Calculated properties

Q: What does PBEsol give for Mo2Sn3Sb (Fmm2)?
A: The lowest ω_opt(Γ) (< 0 if imaginary) is 107.9 cm^-1.

Task: estimate the HISS+SOC result for Cs2SnCl2I2 (I4/mmm).
Answer: bulk modulus K 14 GPa

Q: What does PBEsol give for CoNi7 (Fm-3m) (remark: doubtful)?
A: The DOS near E_F (about ±0.2 eV) is 1.522 states/eV per atom.

Q: What does SevenNet-l3i5+D3(BJ) (machine-learned potential) give for MgAu2F8 (C2/m) (-4.5% biaxial strain in the (001) plane)?
A: The E_strain is 26.41 meV/atom and the average in-plane stress (tensile positive) is -7.449 GPa.

Q: What does sX-LDA give for MoBr6 (R-3)?
A: The calculated E_g is 0.5 eV.

Q: What does HSE06 give for Y2ScAlN4 (Pmmm) (remark: without LO-TO splitting)?
A: The highest Γ-point phonon frequency is 686 cm^-1.

Q: What does HSE06 give for K2TeO4 (I4/mmm)?
A: The formation energy per atom is -1.4 eV per atom.

Task: estimate the SOGGA result for Rb4HClBr2 (P2/m) (-3% uniaxial strain along [001]).
Answer: E_strain 1.538 meV/atom and applied uniaxial stress (σ > 0 for tension) -0.431 GPa

Task: estimate the r2SCAN result for MgSc2Se4 (I-42m).
Answer: lowest ω_opt(Γ) (< 0 if imaginary) 66.48 cm^-1, average electronic part of the relative permittivity 4.926, n_avg (long-wavelength limit, mean over directions) 2.219 and n_e − n_o -0.114

Task: estimate the r2SCAN result for FeAl (Imma) (+2% biaxial strain in the (001) plane).
Answer: total magnetic moment per atom 1.1 μB/atom

Task: estimate the mBEEF result for Sc4Se4TeS (C2/m).
Answer: harmonic mean of the directional hole effective masses 0.416 m0 and energy relative to the composition-weighted average of Sc2Se2Te and Sc2Se2S in their Immm forms 27.64 meV/atom

Q: What does GW (G0W0@HSE06) give for SrLa2S2F4 (I4/mmm)?
A: The calculated E_g is 3.7 eV.